{"compound": "SiO2 (amorphous, dried, strained and exposed Si, free OH: 1.4/nm²)", "system": "C atom (in C9H24N3Zr; bonded to 2 H, N and C; C-N 1.47 Å, C-C 1.53 Å) of reacted Zr(NEtMe)4 (split into C9H24N3Zr (on O and Si) and C3H8N (on Si)), at a coverage of 0.69/nm²", "method": "HSE06 ΔSCF on r²SCAN+rVV10 geometries", "remark": "its lab check passed, but had no case like this; one small patch, and a learned potential made the glass; the surface is metastable, as it has a lower form; other products may be lower", "core-level C 1s binding energy (from the vacuum level of the adsorbate-free surface, calibrated to one measured line) [eV]": 290.40}